Simulation summary

Q: What does PBE give for a (10$\bar{1}$0)-oriented surface of Ta$_{2}$NbC$_{3}$ (tantalum niobium carbide) (space group P$\bar{3}$m1) (8.2 Å thick film)?
A: The work function is 4.22 eV.

Task: estimate the revPBE result for the t-zirconia(1 0 0) surface (7.2 Å thick film).
Answer: calculated smallest direct gap 3.524 eV
In experiments on ZrO2 (tetragonal, P42/nmc), the smallest direct gap is 5.87 eV (film, nanostructure, 5 nm layers in Al2O3 nanolaminate, Al2O3 absorption subtracted, optical transmission and reflection).

Task: estimate the PBEsol result for neutral antisite silicon on the carbon sublattice in CGeSi$_{2}$ (space group P$\bar{4}$m2) (supercell size: 32 atoms, reference: pure elements).
Answer: formation energy -0.48 eV

Task: estimate the LDA result for the titanium monoxide(10$\bar{1}$1) surface (space group P$\bar{6}$2m) (9.5 Å thick film).
Answer: calculated band gap 0.00 eV

Q: What does PBE give for a neutral vacancy on the germanium sublattice (site 2 of 2) in Ge$_{2}$N$_{4}$Si (space group Cc) (supercell size: 28 atoms, reference: pure elements)?
A: The formation energy is 7.62 eV.

Q: What does r2SCAN give for the ordered Sb$_{2}$Se$_{1.5}$Te$_{1.5}$(0 1 0) surface (space group C2/m) (8.3 Å thick film) (remark: doubtful: it includes the strain energy of another functional's geometry)?
A: The surface energy is 0.19 J/m2.

Task: estimate the rev-vdW-DF2 result for PtSSe$_{3}$Sn (space group Pm).
Answer: lattice constant a 6.519 Å, lattice constant b 3.782 Å, lattice constant c 11.08 Å, density 7.088 g/cm³, mean distance to the nearest neighbour 2.519 Å and β of the conventional cell 91.18 °

Task: estimate the MACE-MPA-0 (machine-learned potential) result for neutral antisite iron on the antimony sublattice in iron diantimonide (space group I4/mcm) (supercell of 24 atoms, under iron-rich conditions).
Answer: formation energy 0.62 eV